First-principles data

Within HSE06 ΔSCF on r2SCAN+rVV10 geometries, a surface Hf atom (bonded to 6 O, and to O of the adsorbate; 1.6 Å below the adsorbate-free surface's top heavy atom) beside the adsorbed product of the step O-Hf(NEtMe)3* + H2O → O-Hf(NEtMe)2(OH)* + HNEtMe (earlier: Hf(NEtMe)4 binds at O-H and loses NEtMe as HNEtMe) on hydroxylated m-HfO2(-111) with terminal and bridging OH coverages of 2.3 and 2.3 nm⁻² (adsorption density 0.76 nm⁻²) (remark: its lab check passed, but had no case like this; the product may have lower forms; less sure for a transition metal in a compound) is found to have a ΔBE(Hf 4f7/2) vs. the substrate peak of 0.17 eV.